DFT results

[GGA-PBE] Sb6SeTe8 (P1), neutral Sb vacancy (site 6 of 6), 30-atom cell: calculated width of the largest electronic gap close to E_F = 0.446 eV, calculated gap between the highest occupied and lowest unoccupied levels = 0.000 eV
[MACE-MPA-0 (machine-learned potential)] Pb8TeSSe6 (P2/m): formation enthalpy = -0.54 eV/atom
[PBE+D3(BJ)] Sb4SeTe5 (P2/m), Cl_Se, sublattice concentration 1/4 (remark: doubtful): substitution energy = -0.32 eV
[PBE+D3(BJ)] GaAlO3 (R-3), (0001) surface, film thickness 8.8 Å: surface energy = 1.35 J/m^2
[r²SCAN] Ca2Cu (Pnma), (010) surface, 4.1 Å film: electronic DOS in a window of about ±0.2 eV centered on the Fermi energy = 0.736 states/eV per atom
[r²SCAN] Nb2AsP (Imm2), neutral Vac_As, in-plane biaxial strain of +2%, (001)-oriented ({001} in the tetragonal setting), supercell size 36 atoms, elemental reference states: E_f = 4.26 eV
[SevenNet-0 (machine-learned potential)] YScP2O8 (I-4m2): compression modulus = 138 GPa
[LDA (VWN)] hcp cobalt, (10-10) surface, film thickness 12.8 Å (remark: doubtful: it includes the strain energy of another functional's geometry): surface energy = 2.93 J/m^2; vs expt.: Co (β (HCP), P63/mmc): mean surface energy 2.1 J/m²